Simulation summary

Within r²SCAN, cubic AtClH₈N₂ (F4̄3m) (at 6 gigapascals) is found to have a lattice constant a of 7.840 Å, a density of 3.880 g/cm³, a mean distance to the nearest neighbour of 1.253 Å, a shortest distance from H to its first shell of neighbours of 1.030 Å, a longest distance from H to its first shell of neighbours of 1.032 Å and a change in volume of -18.02 %. Within PET-OMat-S (machine-learned potential), tetragonal BeCu₂SiTe₄ (I4̄) is found to have a shear modulus (Hill average) of 28.93 GPa, a Young's modulus (Hill average) of 73.53 GPa, an elastic constant C11 of 79.05 GPa, an elastic constant C12 of 40.73 GPa, an elastic constant C13 of 40.90 GPa and an elastic constant C33 of 78.42 GPa. Within PBEsol, orthorhombic Sc₂Se₂Te (Immm) (remark: doubtful) is found to have a static permittivity of 24.8. Within r²SCAN, monoclinic Ag₅Ba₂S₆Y (C2/m) (biaxially strained by +1% in the (010) plane, cell otherwise fixed) is found to have a lowest optical phonon at the zone centre (negative if imaginary) of 31.61 cm⁻¹. Within HSE03+SOC, orthorhombic As₃In₄N (Pmm2) (in the In₄NP₃ lattice) is found to have a calculated band gap of 0.00 eV. Within PBEsol, Cd3Hg2Se3Te2 (Cm) is found to have a volume of 30.6 Å³ per atom. cubic rubidium hexachloroplumbate (Rb₂PbCl₆) (Fm3̄m) was studied in PBEsol+SOC, where its energy of formation equals -1.35 eV per atom. In experiments on it, the formation enthalpy is -1293 kJ/mol (single crystal, 298 K). Within PBEsol, monoclinic Ag₂Br₄Pb (C2/m) is found to have a lowest optical phonon at the zone centre (negative if imaginary) of 18.06 cm⁻¹, a mean electronic relative permittivity of 5.132 and a long-wavelength refractive index (mean over directions) of 2.265.